layered hexagonal (held flat) GaN with Mg on 12.5% of the cation sites and Si on 12.5% of the cation sites, stress-free, one quasi-random Ga36Mg6Si6N48 cell
functional: HSE06 on r2SCAN+rVV10 geometries
remark: not checked against measurements
VBM position with the wurtzite VBM as zero, anion-aligned: 0.23 eV
ΔE$_{c}$ relative to wurtzite (anion-aligned): 0.03 eV

4H-SiC, B$_{\mathrm{C}}$, 4H polytype, charge +1, spin 1, on the quasi-cubic site of C, about Cs symmetry, nucleus: Si with 3 C at 1.87 to 1.88 Å and 1 B at 2.01 Å, 2.01 Å from the atom with the most spin
functional: r2SCAN on HSE06 geometries
remark: the ground state is unsure; the isotropic part lacks core polarization
²⁹Si isotropic hf coupling (A$_{xx}$ + A$_{yy}$ + A$_{zz}$)/3: 1.37 MHz
²⁹Si dipolar hyperfine coupling T (A∥ = a$_{iso}$ + 2T): -6.85 MHz

interstitial O in amorphous In-Ga-Zn oxide (In:Ga:Zn = 1:2:1), at a site where it rests at charge 0 as a peroxide ion, with O bonded to Ga at 1.91 Å, Zn at 1.94 Å, and O bonded to Ga at 1.87 Å
functional: HSE
remark: a learned potential made the glass; not checked against measurements, and a related check on crystals missed; the RPA puts such levels lower in energy; one site in one model
E$_{CBM}$ - E(2-/0): 1.11 eV

O at the [1$\bar{2}$10](20$\bar{2}$1) STGB in hcp Ru (tilt axis [1$\bar{2}$10], boundary plane (20$\bar{2}$1)), one solute atom per 0.72 nm²
functional: RPBE
remark: only its sign in r2SCAN was checked against measurements
solute-induced change in the work of separation per solute atom in the Rice-Wang model, lowest-energy site on either fracture surface (negative = embrittling): -3.11 eV

gas-phase reaction [Ga(NMe2)3]2 → 2 Ga(NMe2)3
functional: ωB97M-V//PBE0-D3(BJ)
remark: not checked against measurements
dissociation enthalpy at 298 K: 164.9 kJ mol⁻¹
ΔG (298 K, 1 bar): 100 kJ mol⁻¹
ΔG (500 K, 1 bar): 56 kJ mol⁻¹
ΔG (700 K, 1 bar): 15 kJ mol⁻¹

cubic Cu [Fm$\bar{3}$m], Ti$_{\mathrm{Cu}}$
functional: r²SCAN
remark: not checked against measurements
dissolution energy of Ti, referenced to bulk Ti: 0.16 eV

gaseous Ge(OEt)2, name: diethoxogermanium
functional: ωB97M-V without VV10//ωB97X-D3(BJ)
dipole moment: 1.53 D

gaseous Ti(C12H24N3)2Cl2 (C12H24N3 has SMILES CC(C)N=C([N-]C(C)C)N1CCCCC1), from the crystal with space group P-1, 2 formula units per primitive cell
functional: r2SCAN on an unrelaxed geometry taken from a crystal
energy of the S = 1 state relative to the S = 0 state: 225 kJ/mol